First-principles data

Calculations on interstitial H near the interface of SiO2 on the polar faces of Al0.25Ga0.75N (3.6 Å into the amorphous SiO2 from interface 1, the metal face, (0001), of Al0.25Ga0.75N against SiO2, bonded to 1 O at charge +1, bonded to 1 Si at charge -1) with r2SCAN (remark: one site in one model; shallow levels aren't counted; the defect moves or rebonds away from this site; its depth differs with its charge) yield a q(E_F = E_VBM), Al0.25Ga0.75N of 1 e and a stable charge state for the Fermi level at the Al0.25Ga0.75N conduction band minimum of -1 e.

Calculations on a V_N–H complex near the Si3N4/polar Al0.25Ga0.75N interface (1.4 Å inside Al0.25Ga0.75N from interface 1, where its (0001) metal face meets Si3N4) with TASK (remark: one site in one model; shallow levels aren't counted; the passivant doesn't stay bonded at the defect; its depth differs with its charge) yield a q(E_F = E_VBM), Al0.25Ga0.75N of 2 e and a stable charge state for the Fermi level at the Al0.25Ga0.75N conduction band minimum of 0.00 e.